DFT results

| Compound | Space group | System | Theory | Result |
|---|---|---|---|---|
| Y₅AsSb₄ | #139 | (100) slab, 4.3 Å film | hybrid DFT (HSE06) | computed smallest direct gap 1.594 eV |
| HgZn₄STe₄ | #160 | - | HISS+SOC | computed smallest direct gap 0.647 eV; hole mass (harmonic mean over directions) 0.204 m_e |